Simulation summary

We ran HISS on Ge4 Ni3 (001) [C2/m] (4.7 Å thick) and found that its mean density of states in a window of roughly ±0.2 eV centred on E_F is 0.468 states/eV per atom. We ran DFT-LDA on La1 Pd1 Si1 (11-20) [P6_3/mmc] (8.4 Å thick) and found that its mean density of states in a window of roughly ±0.2 eV centred on E_F is 1.020 states/eV per atom. We ran DFT-LDA on L10 FeNi (110) [P4/mmm] (8.7 Å thick) and found that its mean density of states in a window of roughly ±0.2 eV centred on E_F is 0.904 states/eV per atom, its spin polarisation near the Fermi level is -57.07 % and its highest spin moment of any atom is 2.852 Bohr magnetons. We ran GAM on Ba2 Cu1 P2 Pd1 (11-20) [P-6m2] (6.2 Å thick) and found that its mean density of states in a window of roughly ±0.2 eV centred on E_F is 0.622 states/eV per atom. We ran r2SCAN meta-GGA on Cu3 Pt4 W1 [I4/mmm] and found that its mean density of states in a window of roughly ±0.2 eV centred on E_F is 0.451 states/eV per atom. We ran GGA-PBEsol on Ag1 La1 Y4 (101) [P4/mmm] (10.4 Å thick) and found that its mean density of states in a window of roughly ±0.2 eV centred on E_F is 1.507 states/eV per atom. When a (11-20)-cut slab of La1 Ni1 Si2 (~8 Å thick, indexed on the ordered crystal's axes, outermost La replaced by Y) is calculated with HSE06 hybrid DFT, the mean density of states in a window of roughly ±0.2 eV centred on E_F is 0.294 states/eV per atom. We ran vdW-DF2 on the (010) surface of Pt5AgZn6 [Cmmm] (12.0 Å film) and found that its mean density of states in a window of roughly ±0.2 eV centred on E_F is 0.351 states/eV per atom. We ran MS1 on Al1 As1 Ga1 Sb1 (010) [Cm] (13.3 Å thick) and found that its mean density of states in a window of roughly ±0.2 eV centred on E_F is 0.337 states/eV per atom. When Ag1 Cu8 (10-11) [R-3] (7.6 Å thick) is calculated with SG4, the mean density of states in a window of roughly ±0.2 eV centred on E_F is 0.336 states/eV per atom. When Cu2 Nb1 Zn3 (110) [P4/mmm] (6.0 Å thick) is calculated with GGA-PBEsol (remark: doubtful), the mean density of states in a window of roughly ±0.2 eV centred on E_F is 0.691 states/eV per atom. We ran GGA-PBEsol on the (110) surface of BaRu2O8 [C2/m] (4.7 Å film) and found that its mean density of states in a window of roughly ±0.2 eV centred on E_F is 0.766 states/eV per atom, its spin polarisation near the Fermi level is 81.54 % and its highest spin moment of any atom is 0.408 Bohr magnetons. When Al2 O1 Sc6 (111) [Fm-3m] (10.1 Å thick) is calculated with GGA-PBEsol, the mean density of states in a window of roughly ±0.2 eV centred on E_F is 1.210 states/eV per atom. When the (100) surface of Ag7Cu2 [P-1] (14.4 Å film) is calculated with GGA-PBEsol (remark: doubtful: a label or description may not fit the structure that was computed), the mean density of states in a window of roughly ±0.2 eV centred on E_F is 0.262 states/eV per atom. We ran r2SCAN meta-GGA on a (010)-cut slab of Ag6 Au2 Sb1 (approximately 13 Å thick, indexed in the unit cell of the ordered structure) and found that its mean density of states in a window of roughly ±0.2 eV centred on E_F is 0.321 states/eV per atom. When Zr3NbN4 [R-3m] is calculated with GGA-PBEsol, the mean density of states in a window of roughly ±0.2 eV centred on E_F is 0.365 states/eV per atom.